DFT results

Calculations on MnCuGd$_{2}$O$_{6}$ (P2$_{1}$/m) with r2SCAN+U yield a shear modulus of 73 GPa and a Young's modulus of 193 GPa.
Calculations on MnHgO$_{3}$ (R-3c) with r2SCAN meta-GGA yield a shear modulus of 94 GPa and a Young's modulus of 244 GPa.
With r2SCAN+D4, we obtain for PtGa2V2Te7 (P3m1) a shear modulus of 19 GPa and a Young's modulus of 47 GPa.
Calculations on Ga2Ti2O7 (C2/m) with r2SCAN meta-GGA yield a shear modulus of 66 GPa and a Young's modulus of 174 GPa.
With r2SCAN meta-GGA, we obtain for Mn2NTe (Cmcm) a shear modulus of 19 GPa and a Young's modulus of 48 GPa.
Calculations on InMg$_{2}$B$_{2}$ (P-6m2) with r2SCAN meta-GGA yield a shear modulus of 60 GPa and a Young's modulus of 148 GPa.
With r2SCAN meta-GGA, we obtain for Pb$_{3}$TlCa$_{4}$ (P4/mmm) a shear modulus of 9 GPa and a Young's modulus of 25 GPa.
With r2SCAN meta-GGA, we obtain for Ba7Ru8O24 (Pm-3m) a shear modulus of 105 GPa and a Young's modulus of 262 GPa.
Calculations on Tl2In10Sn3Te19 (C2) with r2SCAN+rVV10 yield a shear modulus of 11 GPa and a Young's modulus of 27 GPa.
Calculations on NiSrO$_{2}$ (Pmmn) with r2SCAN+U yield a shear modulus of 65 GPa and a Young's modulus of 165 GPa.
Calculations on InNiSc (P-62m) with DFT-LDA yield a shear modulus of 43 GPa and a Young's modulus of 115 GPa.
With r2SCAN+rVV10, we obtain for Bi$_{2}$Y$_{3}$Te$_{3}$ (P4/nmm) a shear modulus of 33 GPa and a Young's modulus of 81 GPa.
Calculations on Bi$_{6}$Ba$_{5}$O$_{18}$ (R-3) with r2SCAN meta-GGA yield a shear modulus of 46 GPa and a Young's modulus of 116 GPa.
With r2SCAN meta-GGA, we obtain for AlGa$_{2}$Sc (P4/mmm) a shear modulus of 57 GPa and a Young's modulus of 140 GPa.
With r2SCAN meta-GGA, we obtain for PtCo$_{3}$Si$_{4}$ (R3) a shear modulus of 87 GPa and a Young's modulus of 233 GPa.
Calculations on ordered AlSb$_{0.8}$P$_{0.2}$ (R3m) with r2SCAN+rVV10 yield a shear modulus of 34 GPa and a Young's modulus of 87 GPa.
Calculations on In$_{2}$CsSbAs (Pmmn) with r2SCAN+rVV10 yield a shear modulus of 11 GPa and a Young's modulus of 30 GPa.
Calculations on KTP-type TlTiO$_{5}$As with r2SCAN+U yield a shear modulus of 42 GPa and a Young's modulus of 106 GPa.
With r2SCAN meta-GGA, we obtain for silver metasilicate (Ag$_{2}$SiO$_{3}$) (Cmc2$_{1}$) a shear modulus of 24 GPa and a Young's modulus of 66 GPa.
With r2SCAN meta-GGA, we obtain for GdFeNi (Imma) a shear modulus of 44 GPa and a Young's modulus of 117 GPa.
Calculations on MgFeGeP$_{3}$O$_{12}$ (R3c) with r2SCAN+U yield a shear modulus of 69 GPa and a Young's modulus of 180 GPa.
Calculations on ZnInSbTe (R3m) with r2SCAN+rVV10 yield a shear modulus of 22 GPa and a Young's modulus of 58 GPa.
Calculations on Mo$_{4}$N$_{2}$H (P-3m1) with r2SCAN meta-GGA yield a shear modulus of 151 GPa and a Young's modulus of 392 GPa.
Calculations on zircon-type titanium orthosilicate (spin-paired calculation) with r2SCAN meta-GGA yield a shear modulus of 109 GPa and a Young's modulus of 284 GPa.
With r2SCAN+U, we obtain for Cu$_{2}$SiO$_{4}$ (P4$_{2}$/mcm) a shear modulus of 37 GPa and a Young's modulus of 100 GPa.
Calculations on Ga$_{2}$Mg$_{2}$SrN$_{4}$ (P4/m) with r2SCAN meta-GGA yield a shear modulus of 70 GPa and a Young's modulus of 179 GPa.
With r2SCAN meta-GGA, we obtain for IrCuO$_{2}$ (R-3m) a shear modulus of 44 GPa and a Young's modulus of 124 GPa.
Calculations on Al$_{2}$Zn$_{5}$Mg$_{2}$O$_{14}$H$_{14}$Br$_{4}$Cl$_{2}$F$_{4}$ (P-1) with r2SCAN+rVV10 yield a shear modulus of 13 GPa and a Young's modulus of 34 GPa.
With DFT (PBEsol), we obtain for PtIrTaTiSi$_{2}$ (Pmm2) a shear modulus of 80 GPa and a Young's modulus of 212 GPa.
With r2SCAN meta-GGA, we obtain for Sn$_{5}$Sb$_{6}$ (Cmmm) a shear modulus of 28 GPa and a Young's modulus of 71 GPa.
With r2SCAN meta-GGA, we obtain for Cd$_{5}$Cu$_{2}$Cs$_{4}$S$_{8}$ (C2) a shear modulus of 13 GPa and a Young's modulus of 33 GPa.
With r2SCAN meta-GGA, we obtain for Y2Mo4O15 (P21/c) a shear modulus of 28 GPa and a Young's modulus of 71 GPa.